Simulation summary

We ran hybrid DFT (HSE06) on rhombohedral MgCd₄S₂Te₃ (R3m, no. 160) and found that its computed bandgap is 0.97 eV. We ran MACE-MPA-0 (machine-learned potential) on BaCaSnAsP (Cmc21) and found that its arithmetic mean of the Voigt and Reuss shear moduli is 16.69 GPa, its polycrystalline Young's modulus (Hill) is 43.25 GPa, its highest phonon frequency at q = 0 for the cell used in the calculation is 227.0 cm^-1, its ΔH_mix relative to BaCaSnAs₂ (Cmc21) and BaCaSnP₂ (Cmc21) is 14.21 meV/atom, its ν_VRH is 0.296 and its longitudinal wave speed cL in a polycrystal is 3.584 km/s. We ran DFT (PBEsol) on Br substituting for Te in Zr7Te (Fm-3m) (1 in 4) and found that its average DOS within approximately ±0.4 eV of the Fermi level is 1.187 states/eV per atom. When lead replacing gallium (site 2 of 4) in trigonal In₂Ga₄P₅As (P3m1, no. 156) (25% Pb) is calculated with DFT (r2SCAN) (remark: doubtful: the moment doesn't fit the electron count, so bands are partly filled on this k-mesh), the net spin magnetic moment per cell is 0.714 μB and the largest local magnetic moment (spin contribution) is 0.173 μB. We ran DFT (PBEsol) on tetragonal Ba₃Cu₂Fe₂O₅Se₂ (I4/mmm, no. 139) (remark: not the ground state) and found that its unit-cell parameter a is 3.964 Å and its c-axis lattice parameter is 28.30 Å. When zinc replacing aluminum in trigonal Co₂AlSi₂ (P3̄m1, no. 164) (1 in 9) is calculated with WC (remark: doubtful: it includes the strain energy of another functional's geometry), the substitution energy is 0.81 eV. We ran DFT (PBEsol) on orthorhombic IrCo₃Si₂ (Pmc2₁, no. 26) and found that its ΔEf is -0.52 eV per atom. We ran DFT (PBEsol) on a neutral Zn vacancy in Sr2ZnGeN (P-1) (30-atom cell, from the pure elements) and found that its formation energy is -0.17 eV.